Cs₃Al₁₁O₁₈ (P3̄m1); HSE06 hybrid DFT; computed lowest direct bandgap: 5.66 eV
CsBe₂ScAl₆V₂O₁₈ (R3̄m); HSE06 hybrid DFT; computed lowest direct bandgap: 4.41 eV
SiTe (Cmc2₁); HSE06 hybrid DFT; computed lowest direct bandgap: 1.11 eV; computed band gap with SOC: 0.96 eV; vs experimental value: SiTe (amorphous): optical gap 1.24 eV (mobility edge to mobility edge transition, pump-probe reflectivity)
Lu₂O₂Te (I4/mmm); HSE06 hybrid DFT; computed lowest direct bandgap: 2.88 eV
MoTe₂OF₅ (P1̄); HSE06 hybrid DFT; computed lowest direct bandgap: 1.67 eV
HgZnBeTe₃ (C222₁); HSE06 hybrid DFT; computed lowest direct bandgap: 1.97 eV; computed band gap with SOC: 1.66 eV
RaTe₃O₉ (P2₁/m); HSE06 hybrid DFT; computed lowest direct bandgap: 3.49 eV; computed band gap with SOC: 3.22 eV; density ρ: 6.08 g cm⁻³; E_compound − E_competing phases: 10 meV/atom
Mg2SnSiP4 (I-4); HSE06 hybrid DFT; computed lowest direct bandgap: 2.32 eV; computed band gap with SOC: 2.31 eV
CuAl2PN4 (I-4); r2SCAN meta-GGA; computed lowest direct bandgap: 3.01 eV
GdScTeO₆ (P321); HSE06 hybrid DFT; computed lowest direct bandgap: 5.20 eV
Ca₈(HTe)(OH)₁₅ (Cm); HSE06 hybrid DFT; computed lowest direct bandgap: 4.35 eV
Ca₈In₂O₁₁ (P1̄); HSE06 hybrid DFT; computed lowest direct bandgap: 4.81 eV
β-Ge₃N₄ (P6₃/m); HSE06 hybrid DFT; computed lowest direct bandgap: 3.74 eV; computed band gap with SOC: 3.74 eV; density ρ: 5.29 g cm⁻³; E_compound − E_competing phases: -87 meV/atom; vs experimental value: Ge3N4 (hexagonal): density 5.25 g/cm³ (powder, 298 K)
Mg₃Zn₁₁O₁₄ (R3); HSE06 hybrid DFT; computed lowest direct bandgap: 3.51 eV
AgVP₂Se₆ (P1); HSE06 hybrid DFT; computed lowest direct bandgap: 1.57 eV; computed band gap with SOC: 1.54 eV
Ba₄PdSe₅ (I4/m); HSE06 hybrid DFT; computed lowest direct bandgap: 0.94 eV; density ρ: 5.31 g cm⁻³